amorphous InGaZnO4 (cooled at 270 K/ps), O atom (bonded to 1 In and 2 Ga; 3.84 Å from the defect) at an O vacancy holding one H (charge +1; as H on metal; the missing O was bonded to 1 In and 3 Zn; nearest metals Zn at 1.9 Å, Zn at 1.9 Å, Zn at 2.3 Å, In at 2.4 Å and Ga at 3.6 Å)
functional: HSE06 on r2SCAN geometries
remark: such values missed their lab check; a learned potential made the glass
¹⁷O C_Q: 5.45 MHz